When vacancy-assisted diffusion of substitutional B on Ga sites in gallium mononitride (wurtzite, q=-3) is calculated with r²SCAN (remark: this method missed its lab check), the activation energy for 3D migration is 2.06 eV.
We ran HSE06 on Pd migration by the interstitial mechanism in MoS2 (bulk 2H, charge 0) (remark: this method missed its lab check) and found that its E_m in the (0 0 1) plane is 0.59 eV.
When La interstitial migration in gallium(III) antimonide (F-43m, cubic) (zinc-blende, q=+3) is calculated with HSE06, the migration barrier for 3D diffusion is 1.94 eV.
We ran RPA+ on r2SCAN's orbitals on Cl migration by the vacancy mechanism in CdTe (zinc-blende, on Te's site, paired with a vacancy of Te, charge +1) (remark: The lowest form's or the saddle's largest moves, in the smaller cell and then in HSE06, add up to over 0.8 Å, so HSE06's value is less sure; this method missed its lab check) and found that its activation energy for 3D migration is 1.56 eV.
When O migration by the vacancy mechanism in Al2O3 (θ-phase, charge +2) is calculated with HSE06 (remark: not checked against measurements), the migration barrier for a nearest-neighbor hop of 2.54 Å is 1.80 eV.
We ran HSE06 on Ta interstitial migration in zirconium oxide (monoclinic, q=+5) (remark: The lowest form's or the saddle's largest moves, in the smaller cell and then in HSE06, add up to over 0.8 Å, so HSE06's value is less sure; In earlier runs, with structures that HSE06 relaxed itself, its barrier was 2.10 eV, so r2SCAN's may not suit this or the later methods; this method missed its lab check) and found that its energy barrier to migration along [1 0 1] is 1.97 eV.
We ran HSE06 on a learned potential's paths on Cu vacancy diffusion in Cu2(PO4)F (C2/c, monoclinic) (ion charge: 2, path: the easiest) and found that its E_m is 0.91 eV.
We ran r2SCAN on a learned potential's paths on Al vacancy diffusion in intermetallic CePdAl3 (I4mm, tetragonal) (path: the easiest) and found that its E_m is 0.47 eV.
When O vacancy diffusion in hafnium dioxide (monoclinic, q=+2) is calculated with RPA+ on r2SCAN's orbitals (remark: not checked against measurements), the migration barrier for a nearest-neighbor hop of 2.53 Å is 0.87 eV.
When Sb migration by the interstitial mechanism in SiC (3C, charge +3) is calculated with CCSD(T) embedded in RPA+ (remark: r2SCAN's barrier changed by -0.59 eV from the smaller supercell to the larger, so it may not be converged in the cell's size; In r2SCAN a form with the displaced host atom further from the guest, or the host further rearranged, lies up to 0.5 eV below the lowest compact form; The region's orbitals weren't clearly set apart from the rest in both structures, so the two regions may not be alike; this method missed its lab check), the activation energy for 3D migration is 3.55 eV.
When S migration by the interstitial mechanism in BN (P63/mmc) (hexagonal, charge 0) is calculated with r²SCAN, the E_m in the (0 0 1) plane is 0.11 eV.
When Sb interstitial migration in SiGe (ordered zinc-blende, q=-1) is calculated with r²SCAN, the E_m in the (1 -1 -1) plane is 0.89 eV.